| Crystal | Symmetry | Case | Functional | Remark | Transition level above valence band (+1/-1) [eV] | Transition level below conduction band (+1/-1) [eV] |
|---|---|---|---|---|---|---|
| monoclinic Bi$_3$In$_5$S$_{12}$ | C2/m | interstitial H | HSE06 | further charges may be stable | 2.05 | 0.04 |